monoclinic CdMg$_{3}$ZnS$_{2}$Te$_{3}$ in Cm, -0.8% biaxial strain in the (001) plane by r²SCAN (remark: without LO-TO splitting) -> highest-frequency Γ mode without LO–TO splitting 349 cm-1